PBEsol gives In₂Pd [I4/mcm, #140] a mass density of 9.293 g/cm³, a mean distance to the closest neighbouring atom of 2.814 Å, an a-axis length of 6.538 Å, a unit-cell edge length c of 5.619 Å and a ⟨dNN⟩ (Pd site, 10-fold coordination) of 2.815 Å.
r2SCAN gives PtV₆Zn [Pm3̄, #200] a mass density of 8.720 g/cm³, a mean distance to the closest neighbouring atom of 2.446 Å, an a-axis length of 4.759 Å and a ⟨dNN⟩ (Zn site, 12-fold coordination) of 2.662 Å.
r2SCAN gives RhTi₅ [P4/mmm, #123] a mass density of 5.801 g/cm³, a mean distance to the closest neighbouring atom of 2.749 Å, an a-axis length of 3.033 Å, a unit-cell edge length c of 10.65 Å and a ⟨dNN⟩ (Rh site, 12-fold coordination) of 2.790 Å.
r2SCAN predicts that As₃Ga₄N [Pmm2, #25] has a mass density of 5.537 g/cm³, a mean distance to the closest neighbouring atom of 2.210 Å, an a-axis length of 3.810 Å, a b of 7.683 Å, a unit-cell edge length c of 5.304 Å and a ⟨dNN⟩ (As site, 4-fold coordination) of 2.428 Å.